formula	system	functional	remark	result
amorphous phase of In-Ga-Zn-O with 4:2:3 cation stoichiometry	In atom (bonded to 6 O at 2.11 to 2.33 Å), pristine structure from quench run 1	r2SCAN with semicore states	such values missed their lab check, which had only other elements; a learned potential made the glass	quadrupole coupling constant C_Q of ¹¹⁵In 197 MHz
am-InGaZnO4	In atom (bonded to 6 O; to 5 O without the defect; 3.35 Å from the defect) at an O vacancy (charge +2; the missing O was bonded to 3 In and 1 Zn; nearest metals Zn at 1.7 Å, In at 2.2 Å, In at 2.3 Å, Ga at 3.1 Å and Ga at 3.3 Å)	r2SCAN	such values missed their lab check, which had only other elements; a learned potential made the glass; includes a lasting rearrangement of the glass	quadrupole coupling constant C_Q of ¹¹⁵In 209 MHz; asymmetry parameter η of the electric field gradient tensor 0.41
amorphous In2O3	In atom (bonded to 5 O; 2.99 Å from the defect) at interstitial H (charge -1; as a hydroxyl; nearest metals In at 2.3 Å, In at 2.6 Å, In at 2.7 Å, In at 2.8 Å and In at 3.0 Å)	LAK on r2SCAN geometries	such values missed their lab check, which had only other elements; a learned potential made the glass; it may ionize in a larger cell; metals trap two of the electrons, and in HSE06 such forms are almost never as stable as charge +1; includes a lasting rearrangement of the glass	quadrupole coupling constant C_Q of ¹¹⁵In 187 MHz
amorphous phase of In-Ga-Zn-O with 3:1:1 cation stoichiometry	In atom (bonded to 6 O; 3.89 Å from the defect) at an O vacancy (charge +2; the missing O was bonded to 3 In; nearest metals In at 2.1 Å, In at 2.2 Å, In at 2.3 Å, In at 3.2 Å and In at 3.3 Å)	LAK on r2SCAN geometries	such values missed their lab check, which had only other elements; a learned potential made the glass; the sign means little, as η is near 1	quadrupole coupling constant C_Q of ¹¹⁵In -177 MHz
amorphous phase of In-Ga-Zn-O with 5:1:6 cation stoichiometry	In atom (bonded to 5 O; 3.61 Å from the defect) at an O vacancy holding one H (charge +1; as H on metal; the missing O was bonded to 1 In and 3 Zn; nearest metals Zn at 1.8 Å, In at 2.1 Å, Zn at 2.4 Å, Zn at 2.4 Å and In at 3.6 Å)	r2SCAN	such values missed their lab check, which had only other elements; a learned potential made the glass	quadrupole coupling constant C_Q of ¹¹⁵In -85 MHz; asymmetry parameter η of the electric field gradient tensor 0.47
amorphous In-Ga-Zn oxide (In:Ga:Zn = 1:1:2)	In atom (with a share of the trapped electrons; neighbours O at 2.12, 2.16, 2.19 and 2.48 Å; nearest metal Zn at 2.58 Å; 1.81 Å from the defect) at an O vacancy (charge 0; the missing O was bonded to 3 In and 1 Zn; nearest metals In at 1.8 Å, Zn at 1.8 Å, In at 2.2 Å, In at 2.9 Å and Zn at 3.7 Å)	r2SCAN	such values missed their lab check, which had only other elements; a learned potential made the glass	quadrupole coupling constant C_Q of ¹¹⁵In -313 MHz; asymmetry parameter η of the electric field gradient tensor 0.08
amorphous In-Ga oxide (In:Ga = 2:1)	In atom (bonded to 5 O at 2.07 to 2.43 Å), defect-free, quenched sample 1	LAK on r2SCAN geometries	such values missed their lab check, which had only other elements; a learned potential made the glass	quadrupole coupling constant C_Q of ¹¹⁵In -208 MHz
amorphous phase of In-Ga-Zn-O with 2:1:1 cation stoichiometry	In atom (bonded to 5 O at 2.07 to 2.31 Å), pristine structure from quench run 4	r2SCAN with semicore states	such values missed their lab check, which had only other elements; a learned potential made the glass	quadrupole coupling constant C_Q of ¹¹⁵In -255 MHz
amorphous phase of In-Ga-Zn-O with 3:1:2 cation stoichiometry	In atom (bonded to 6 O at 2.07 to 2.41 Å), pristine structure from quench run 4	r2SCAN with semicore states	such values missed their lab check, which had only other elements; a learned potential made the glass	quadrupole coupling constant C_Q of ¹¹⁵In 240 MHz
amorphous phase of In-Ga-Zn-O with 5:1:3 cation stoichiometry	In atom (bonded to 6 O; to 5 O without the defect; 3.87 Å from the defect) at an O vacancy (charge 0; the missing O was bonded to 1 Ga and 2 Zn; nearest metals Ga at 1.6 Å, Zn at 1.7 Å, Zn at 1.8 Å, In at 3.0 Å and Ga at 3.4 Å)	LAK on r2SCAN geometries	such values missed their lab check, which had only other elements; a learned potential made the glass	quadrupole coupling constant C_Q of ¹¹⁵In -172 MHz
amorphous phase of In-Ga-Zn-O with 10:1:1 cation stoichiometry	In atom (bonded to 6 O; to 5 O without the defect; 2.68 Å from the defect) at interstitial H (charge -1; as a hydroxyl; nearest metals Zn at 2.5 Å, In at 2.6 Å, In at 2.7 Å, In at 3.4 Å and In at 3.6 Å)	r2SCAN	such values missed their lab check, which had only other elements; a learned potential made the glass; it may ionize in a larger cell; metals trap two of the electrons, and in HSE06 such forms are almost never as stable as charge +1; includes a lasting rearrangement of the glass	quadrupole coupling constant C_Q of ¹¹⁵In -296 MHz; asymmetry parameter η of the electric field gradient tensor 0.40
amorphous phase of In-Ga-Zn-O with 3:2:1 cation stoichiometry	In atom (bonded to 5 O; 2.54 Å from the defect) at interstitial H (charge -1; as a hydroxyl; nearest metals Zn at 2.3 Å, In at 2.5 Å, Ga at 2.6 Å, In at 2.8 Å and In at 3.4 Å)	HSE06 on r2SCAN geometries	such values missed their lab check, which had only other elements; a learned potential made the glass; it may ionize in a larger cell; metals trap two of the electrons, and in HSE06 such forms are almost never as stable as charge +1	quadrupole coupling constant C_Q of ¹¹⁵In -142 MHz
amorphous In-Ga oxide (In:Ga = 1:1)	In atom (bonded to 5 O; 3.85 Å from the defect) at an O vacancy (charge 0; the missing O was bonded to 2 In and 1 Ga; nearest metals Ga at 1.5 Å, In at 1.7 Å, In at 2.7 Å, Ga at 3.1 Å and Ga at 3.2 Å)	HSE06 on r2SCAN geometries	such values missed their lab check, which had only other elements; a learned potential made the glass	quadrupole coupling constant C_Q of ¹¹⁵In -199 MHz
amorphous phase of In-Ga-Zn-O with 2:2:1 cation stoichiometry	In atom (bonded to 5 O at 2.08 to 2.18 Å), pristine structure from quench run 4	r2SCAN	such values missed their lab check, which had only other elements; a learned potential made the glass	quadrupole coupling constant C_Q of ¹¹⁵In 228 MHz; asymmetry parameter η of the electric field gradient tensor 0.43
In-Zn-O in the amorphous phase (In:Zn at. ratio 1:1)	In atom (bonded to 6 O at 2.10 to 2.36 Å), pristine structure from quench run 1	HSE06 on r2SCAN geometries	such values missed their lab check, which had only other elements; a learned potential made the glass; the sign means little, as η is near 1	quadrupole coupling constant C_Q of ¹¹⁵In 166 MHz
In-Zn-O in the amorphous phase (In:Zn at. ratio 2:1)	In atom (bonded to 6 O; 3.35 Å from the defect) at interstitial H (charge -1; as H on metal; nearest metals Zn at 1.6 Å, Zn at 1.7 Å, In at 3.0 Å, Zn at 3.3 Å and In at 3.4 Å)	r2SCAN	such values missed their lab check, which had only other elements; a learned potential made the glass; usually not the lowest form at this charge	quadrupole coupling constant C_Q of ¹¹⁵In 276 MHz; asymmetry parameter η of the electric field gradient tensor 0.33
amorphous phase of In-Ga-Zn-O with 4:1:1 cation stoichiometry	In atom (bonded to 5 O; 3.75 Å from the defect) at interstitial H (charge -1; as H on metal; nearest metals In at 1.9 Å, In at 2.0 Å, Ga at 2.8 Å, In at 3.0 Å and In at 3.1 Å)	LAK on r2SCAN geometries	such values missed their lab check, which had only other elements; a learned potential made the glass; usually not the lowest form at this charge	quadrupole coupling constant C_Q of ¹¹⁵In 282 MHz
In-Zn-O in the amorphous phase (In:Zn at. ratio 1:2)	In atom (bonded to 6 O at 2.11 to 2.19 Å), pristine structure from quench run 1	LAK on r2SCAN geometries	such values missed their lab check, which had only other elements; a learned potential made the glass; the sign means little, as η is near 1	quadrupole coupling constant C_Q of ¹¹⁵In 47 MHz
amorphous phase of In-Ga-Zn-O with 2:1:2 cation stoichiometry	In atom (bonded to 6 O; 2.73 Å from the defect) at interstitial H (charge +1; as a hydroxyl; nearest metals In at 2.6 Å, Zn at 2.7 Å, In at 2.7 Å, In at 2.7 Å and In at 2.8 Å)	r2SCAN	such values missed their lab check, which had only other elements; a learned potential made the glass	quadrupole coupling constant C_Q of ¹¹⁵In -139 MHz; asymmetry parameter η of the electric field gradient tensor 0.86
In-Zn-O in the amorphous phase (In:Zn at. ratio 1:3)	In atom (with a share of the trapped electrons; neighbours O at 2.13, 2.24 and 2.26 Å; nearest metal Zn at 2.66 Å; 2.48 Å from the defect) at interstitial H (charge -1; as a hydroxyl; nearest metals Zn at 2.4 Å, Zn at 2.4 Å, In at 2.5 Å, In at 2.6 Å and Zn at 3.4 Å)	r2SCAN	such values missed their lab check, which had only other elements; a learned potential made the glass; it may ionize in a larger cell; metals trap two of the electrons, and in HSE06 such forms are almost never as stable as charge +1	quadrupole coupling constant C_Q of ¹¹⁵In -252 MHz; asymmetry parameter η of the electric field gradient tensor 0.65